Formula  Functional  Remark  Adatom binding energy at the foot of the step, relative to the free atom (negative if bound) [eV]
a single Ni adatom at a close-packed step of Al(100)  RPBE  the same calculation in r2SCAN+rVV10 missed its lab check on metal adatoms; the adatom is metastable, as it's lower once it enters or rearranges the surface  -4.650
single Ni atom adsorbed at a close-packed step of Ta(110)  r2SCAN+rVV10  this method missed its lab check on metal adatoms; the slab's magnetism may be an artefact  -5.418